[HSE06] hexagonal La2O3 (space group P-3m1), vacancy of La, charge -2, spin 1/2, about Cs symmetry (remark: this charge is never the stable one; the state is in doubt): integrated spin density summed over all La sites = -0.01 electrons, integrated spin density summed over all O sites = 1.02 electrons
[ωB97M-V/C-PCM//B3LYP-D4] attack of OH⁻(aq) that breaks the Zr–O bond of Zr(OH)3-OSi(OH)3 (a cluster representing zirconium silicate), 1 M etchant, +3 explicit H2O, hydrolytic cleavage (remark: this method missed its lab check; the metal has fewer neighbors than in many solids, so may react far more easily than its film; the metal may hold too few waters; ωB97M-V's barriers on metals are below measured ones; forms with a further bridge, which can be much lower, were left out): activation free energy at 25 °C (largest rise from the reactants or any earlier minimum) = 54.9 kJ mol⁻¹, log10 of the per-bond transition state theory rate in s⁻¹ at 25 °C in 1 M etchant = 3.2
[scalar-relativistic CCSD(T)] titanium–krypton neutral-atom pair in isolation, most stable electronic state found, E = 0 for the dissociated atoms (remark: not checked against measurements): pair potential V(r) at r = 0.4 Å = 2671.6 eV, pair potential V(r) at r = 0.45 Å = 1876.7 eV, pair potential V(r) at r = 0.5 Å = 1361.9 eV, pair potential V(r) at r = 0.6 Å = 783.3 eV, pair potential V(r) at r = 0.7 Å = 487.4 eV, pair potential V(r) at r = 0.8 Å = 311.8 eV
[ωB97M-V//r2SCAN+rVV10] biaxially strained H-covered Si(001)-(2×1), ε = −3.0%, reaction SiCl2(g) + H* → SiHCl2* (insertion in a surface bond) at a surface Si atom, 2.22 nm² simulation cell (remark: not checked against measurements): E_a (relative to the adsorbed state) = 0.73 eV, TS energy vs. separated reactants = 0.29 eV, energy barrier of the reverse step = 2.07 eV, overall reaction barrier, maximum energy rise from any state to a subsequent state = 0.73 eV
[r2SCAN] amorphous In-Ga-Zn oxide (In:Ga:Zn = 3:1:1), O atom (bonded to 4 In; 2.53 Å from the defect) at an O vacancy holding one H (charge -1; as H on metal; the missing O was bonded to 2 In and 1 Zn; nearest metals Ga at 1.1 Å, Zn at 1.8 Å, Zn at 2.0 Å, In at 3.3 Å and Zn at 3.4 Å) (remark: not checked against measurements; a learned potential made the glass; it may ionize in a larger cell; metals trap two of the electrons, and in HSE06 such forms are almost never as stable as charge +1; without the cell's charged background, about 0.2 eV higher per unit of positive charge; with the core hole its sign may differ): initial-state O 1s core-level binding energy shift relative to the O average in the defect-free film = -0.02 eV, O 1s binding energy shift in the initial-state approximation, relative to the same atom without the defect = -0.17 eV
[HISS] N occupying the oxygen site in amorphous 4:1:1 In-Ga-Zn oxide, O site, first-shell In at 2.14, 2.18, 2.24 and 2.40 Å in the undefected cell (remark: a learned potential made the glass; not checked against measurements, and a related check on crystals missed; a single hole may be bound too weakly; one site in one model): (+/0) thermodynamic transition level below the conduction band edge = 1.08 eV, (0/-) thermodynamic transition level below the conduction band edge = 0.88 eV, (+/0) thermodynamic transition level above the valence band edge = 1.90 eV, (0/-) thermodynamic transition level above the valence band edge = 2.10 eV
[r2SCAN+rVV10] organosilicate glass (SiCOH) with CH2 as a quarter of its bridges (modelled as Si32C16O48H32), reaction Si-O + H2 → Si-H + H-O of one molecule with one Si-O bond, at one 1.63 Å bond picked as typical, with the attacked Si bonded to 4 O, and the leaving O to 2 Si at an angle of 128° to the bond, with the molecule beside it, before it reacts (remark: the glass is a bond-switching model): r(Si_attacked–O_leaving) = 1.63 Å, distance of the molecule's attacking hydrogen atom from the attacked silicon atom = 4.42 Å, distance between the molecule's attacking and transferred hydrogen atoms = 0.75 Å, distance d(O–H) between the leaving and transferred atoms = 2.92 Å
[BEEF-vdW on rescaled rev-vdW-DF2 geometries] substitutional F at the Ni site 1.4 Å below the Al-terminated NiAl(100) surface, F displaced from the lattice site after relaxation (remark: the same calculation in rev-vdW-DF2 missed its lab check on pure metals; the clean slab may be magnetic; metastable, as the impurity lies over 1 eV lower away from the site): substitutional defect formation energy E_f (F source: gaseous HF − ½ H2, Ni sink: ferromagnetic solid Ni) = 1.53 eV